Calculated properties

CuAlOSe (P4/nmm, #129); r²SCAN; average atomic basin volume of copper from Bader analysis: 11.7 Å3; average atomic basin volume of aluminum from Bader analysis: 5.8 Å3; average atomic basin volume of oxygen from Bader analysis: 12.4 Å3; average atomic basin volume of selenium from Bader analysis: 24.3 Å3